DFT results

Sn-substituted wurtzite ZnO (cation-site fraction 2.08%) with compensating cation vacancies (cation-site fraction 2.08%) (cell and ions relaxed to zero stress, one Zn₄₆SnO₄₈ SQS cell, single ferroelectric domain) was studied in LDA (remark: the same calculation in r2SCAN+rVV10 missed its lab check; the gap is narrow, which makes responses unsure), where its piezoelectric coefficient d33 equals 13.9 pm/V, its piezoelectric coefficient d31 equals -6.3 pm/V, its piezoelectric coefficient d15 equals -13.6 pm/V and its effective piezoelectric coefficient d33,f of a clamped film along c equals 7.07 pm/V. polar orthorhombic (Pca21) ZrO₂ with Ge on 6.25% of the cation sites and Ce on 6.25% of the cation sites (stress-free, one Zr₂₈Ge₂Ce₂O₆₄ SQS, monodomain, 1 = long axis, 3 = polarization direction with fluorite as the nonpolar reference) was studied in PBEsol (remark: not checked against measurements; uncertain, as one strain is very soft), where its piezoelectric coefficient d33 equals -4.4 pm/V, its piezoelectric coefficient d31 equals -1.9 pm/V, its piezoelectric coefficient d32 equals -4.9 pm/V, its piezoelectric coefficient d15 equals -7.2 pm/V and its piezoelectric coefficient d24 equals 21.9 pm/V.